## TlDy in Pm-3m, cubic
r²SCAN results
bulk modulus: 62 GPa

## PuSrRbCl6 in P-31c, trigonal
r²SCAN+U results
energy above hull: 41 meV/atom
density: 3.20 g/cm³

## Mn4P6ON12 in I-43m, cubic
r²SCAN results
electrons per atom (filled shells, Mn 3d): 5.2
band centre from the valence band top (filled shells, Mn 3d): -2.00 eV
electrons per atom (filled shells, P 3p): 1.4
band centre from the valence band top (filled shells, P 3p): -7.49 eV
electrons per atom (filled shells, O 2p): 5.3
band centre from the valence band top (filled shells, O 2p): -4.30 eV

## Pd2BaSb2 in I4/mmm, tetragonal
r²SCAN+rVV10 results
absorption of a small sphere in water (400 to 700 nm): 26 μm²/μm³
absorption of a small sphere in water (700 to 1350 nm): 9.8 μm²/μm³